First-principles data

Task: estimate the DFT-r2SCAN result for RhPt<sub>2</sub>Bi<sub>4</sub> (No. 12).
Answer: colour CIELAB (L*) 82, colour CIELAB (a*) 1, colour CIELAB (b*) 3 and colour CIELAB (C*) 3